- Ni3Ga3Al (space group R3m): r²SCAN bulk modulus B 148 GPa
- Mn2GeTe4 (space group Pnma): r²SCAN+rVV10 bulk modulus B 40 GPa
- Zr2TiN (space group Immm): r²SCAN bulk modulus B 148 GPa
- KFeGe3O8 (space group P-1): r²SCAN+U bulk modulus B 45 GPa
- KAgTeS3 (space group P2_1/c): r²SCAN+rVV10 bulk modulus B 21 GPa
- Zr4Co7Ga (space group R-3m): r²SCAN bulk modulus B 152 GPa
- Ca2HgAl (space group Fm-3m): r²SCAN bulk modulus B 40 GPa
- Mg4Te3Se (space group I-42m): r²SCAN+rVV10 bulk modulus B 41 GPa